1. Zr4CoPd intermetallic (No. 124), neutral palladium vacancy, 24-atom cell: GGA-PBEsol DOS near EF (about ±0.4 eV) 1.183 states/eV per atom
2. La2AuZn4Al3 intermetallic (No. 115), aluminum-site silicon (5-fold site), 1 in 12: HSE12s DOS near EF (about ±0.4 eV) 0.386 states/eV per atom
3. La2Rh2Pd intermetallic (No. 127), (100) facet, 11.0 Å film: r2SCAN-L (remark: doubtful: it includes the strain energy of another functional's geometry) E_surf 1.03 J/m²
4. NiAuAgIn2 (P3m1), neutral In vacancy (next to 3 Ag, 3 Au, 3 In and 2 Ni), 30-atom cell, from the pure elements: N12 (remark: doubtful: it includes the strain energy of another functional's geometry) formation energy 1.22 eV
5. Hf4ZrS5Se5 (No. 8), selenium-site arsenic (site 5 of 5), 1 in 10: r2SCAN+D3(BJ) substitution energy 2.42 eV
6. Fe2Pt2PdNi2 intermetallic (No. 12): rMS-RPBEl DOS near EF (about ±0.2 eV) 0.795 states/eV per atom, spin polarisation of the electronic states near the Fermi level -63.01 %, largest atomic spin magnetic moment 3.094 μB
7. Pt4Cd3Al intermetallic (No. 69): GGA-PBEsol cell volume per atom 16.1 Å3/atom
8. Hf2ZrC2N (10-10) (No. 164), 8.4 Å film: r2SCAN+SOC DOS near EF (about ±0.2 eV) 0.519 states/eV per atom
9. gold copper indium antimonide (Au7CuIn2Sb2) (No. 69), gold-site silver (6-fold site), 1 in 14: PET-MAD-S 1.6 (machine-learned potential) substitution energy 0.63 eV
10. scandium monoxide (11-20) (No. 166), 8.2 Å film: N12 (remark: doubtful: it includes the strain energy of another functional's geometry) E_surf 1.13 J/m²
11. hafnium tantalum carbide (HfTa2C2) (No. 71), (010) facet, 6.5 Å film: r2SCAN+D3(BJ)+SOC E_vac − EF 3.69 eV
12. LaLuO3 (R-3): DFT-LDA calculated band-gap energy 3.66 eV [expt.: LaLuO3 (perovskite, Pnma): optical gap = 5.6 eV]
13. barium titanium ruthenium oxide (Ba2TiRuO6) (No. 65), barium-site lanthanum, 1 in 6: EV93 DOS near EF (about ±0.4 eV) 0.260 states/eV per atom, spin polarisation of the electronic states near the Fermi level -44.49 %, net spin magnetic moment per cell 4.983 μB, largest atomic spin magnetic moment 1.212 μB
14. Hf3Zr2CN4 (No. 160), neutral hafnium vacancy (site 2 of 3), 30-atom cell, from the pure elements: r2SCAN+SOC (remark: doubtful: it includes the strain energy of another functional's geometry) formation energy 4.58 eV
15. RuFeAl2 intermetallic (No. 225): PET-OMat-S (machine-learned potential) (remark: without LO-TO splitting) highest optical phonon frequency at Γ 325 cm^-1
16. scandium bismuth sulfide (ScBiS2) (No. 15): GGA-PBEsol bulk modulus K 66 GPa
17. La3Rh7Au2 intermetallic (No. 12), neutral lanthanum antisite on the gold site, 36-atom cell, from the pure elements: r2SCAN+SOC (remark: doubtful: it includes the strain energy of another functional's geometry) formation energy -0.15 eV
18. barium tungsten oxide (Ba3W2O9) (No. 167): HSE06+BSE binding energy E_bind of the lowest momentum-direct exciton 1.273 eV, energy of the lowest optically active exciton 4.099 eV, index of refraction at 589 nm (excitons included) 2.110
19. barium radium fluoride (BaRa3F8) (No. 221): GGA-PBEsol static εr 8.5
20. Ti3Nb3GeSi2 (P-62m): GGA-PBEsol E_form -0.69 eV atom⁻¹
21. lanthanum copper oxide (LaCuO3) (No. 167), copper-site niobium, 1 in 8: GGA-PBEsol (remark: doubtful: two programs disagree under PBEsol) substitution energy -7.35 eV
22. Ti4SnN2O (No. 187), neutral titanium vacancy (3-fold site), 32-atom cell, from the pure elements: GGA-PBEsol formation energy 2.23 eV
23. HfZr5Al6 (C2/m), middle pair: r2SCAN+SOC DOS near EF (about ±0.4 eV) 0.686 states/eV per atom
24. platinum boride (Pt2B) (No. 58): DFT-LDA DOS near EF (about ±0.2 eV) 0.243 states/eV per atom
25. lanthanum palladium platinum silicide (La4PdPt3Si4) (No. 5): GGA-PBEsol DOS near EF (about ±0.4 eV) 0.675 states/eV per atom, mixing enthalpy with respect to I41md LaPdSi and I41md LaPtSi -1.520 meV atom⁻¹
26. RbCuMnTeS (No. 20): PET-OMat-S (machine-learned potential) (remark: not the ground state) polycrystalline shear wave velocity 1.349 km s⁻¹, Debye temperature from elastic constants 151.5 K
27. cuprous oxide (101) (No. 96), 7.0 Å film: HSE06 hybrid DFT (remark: doubtful: it includes the strain energy of another functional's geometry) E_surf 0.42 J/m²
28. Y3Ni2CuAl3 (P-62m), (10-10) surface, 12.1 Å film: HSE06 hybrid DFT calculated band-gap energy 0.00 eV
29. Pd4In3Al intermetallic (No. 123), (110) facet, 11.1 Å film: SOGGA DOS near EF (about ±0.2 eV) 0.394 states/eV per atom
30. GaAl2N3 (I-4m2), (100) surface, 4.7 Å film: TM E_vac − E_CBM 3.77 eV
31. CsRbTeSe (P3m1), neutral Se vacancy, 36-atom cell: DD-r2SCANH calculated width of the largest electronic gap close to EF 2.392 eV, calculated HOMO-LUMO gap 2.392 eV
32. indium aluminum antimonide (In3AlSb4) (No. 5), neutral antimony vacancy (next to 1 Al and 3 In), 48-atom cell: GGA-PBEsol calculated HOMO-LUMO gap 0.000 eV